compound; space group; case; theory; strain energy per atom [meV/atom]; longitudinal stress in uniaxial tension (+) or compression (−) [GPa]
ordered Zr₀.₅Ti₀.₅Te₂; P2/m, #10; under uniaxial strain of -2% in the [001] direction; rev-vdW-DF2; 2.685; -1.478